DFT results

1. B20 RuSi, Cu_i center, with the pure elements as reservoirs: r2SCAN with HSE06 band edges (remark: an unsure finite-size correction; a lower state may be missing; not checked against measurements) ΔH_f (E_F = E_VBM + E_g/2) 3.49 eV, defect charge state q (E_F at midgap) 1 e